Computed values

## Ta4NbC5 in R-3m, -3% uniaxial strain along [0001], other dimensions held
SevenNet-0 (machine-learned potential) results
E(ε) − E(0): 13.92 meV per atom
uniaxial normal stress (compression negative): -13.39 GPa

## 4H-GeC, P63mc (form 2) before relaxation
GFN1-xTB (tight binding) results
bulk elastic modulus: 160 GPa

## NiV2 in No. 225
GGA-PBE results
lowest optical-branch frequency at the BZ center (negative for an imaginary mode): 213.4 cm^-1

## YIn2GaSb4 in No. 25
GGA-PBE results
average DOS within approximately ±0.2 eV of the Fermi level: 0.475 states/eV per atom

## Tl2Ga2SSe3 in No. 156
r2SCAN+D3(BJ)-ATM results
enthalpy of formation: -0.43 eV/atom

## Pt2STe, sheet, -1% uniaxial strain along a shortest lattice vector
GGA-PBEsol results
mean NN distance: 2.448 angstrom
thickness d from the bottommost to the topmost atom: 3.889 angstrom
shortest Te nearest-neighbour distance: 2.576 angstrom
maximum first-shell Te–neighbour separation r_max: 2.577 angstrom
in-plane lateral strain: 0.582 %

## Zr2CrSi6 in C222, -1.2% biaxial strain in the (100) plane
GGA-PBE results
maximum first-shell Zr–neighbour separation r_max: 3.292 angstrom
εzz (z normal to the (100) plane): 0.648 %

## Cu3AsS4 in No. 31, +1.6% (001) biaxial strain, out-of-plane dimension fixed
PBEsol+D3(BJ) results
E(ε) − E(0): 5.578 meV per atom
avg. in-plane stress (+ = tension): 3.077 GPa

## Fe2CoPt3Ni2 in No. 25, +6.75% shear deformation between [001] and [010]
GGA-PBE results
mean NN distance: 2.544 angstrom
shortest Fe nearest-neighbour distance: 2.529 angstrom
maximum first-shell Fe–neighbour separation r_max: 2.821 angstrom

## MoC in No. 194
GGA-PBE results
mean atomic volume: 10.5 A^3/atom

## AuAg9InSn in No. 99
PET-OMAD-S (machine-learned potential) results
elastic stiffness constant C44: 37.56 GPa
Poisson's ratio from the Hill-averaged bulk and shear moduli: 0.376
polycrystalline longitudinal sound velocity: 3.602 km s⁻¹
vt (polycrystal): 1.608 km s⁻¹
Debye temperature ΘD from the average sound velocity: 207.9 K

## LaLuO3 in No. 167
vdW-DF2 results
electron effective mass m*: 4.18 mₑ

## TaSbO5 in Pm, -4.5% biaxial strain in the (001) plane
GW (G0W0@PBE) results
theoretical Eg: 3.61 eV

## famatinite-type Cu3AsSe4
revTPSS results
average DOS within approximately ±0.2 eV of the Fermi level: 0.279 states/eV per atom

## TiWCN in No. 160
DFT-LDA results
average DOS within approximately ±0.2 eV of the Fermi level: 0.337 states/eV per atom
mean Fermi velocity ⟨vF⟩: 6.281 10⁵ m/s

## LaFe2BiO6 in R32
PET-OMat-S (machine-learned potential) results
mean atomic volume: 12.4 A^3/atom